Task: estimate the MACE-MPA-0 (machine-learned potential) result for Ti₈MnWCo₂ in C2/m.
Answer: elastic Debye temperature 357.8 K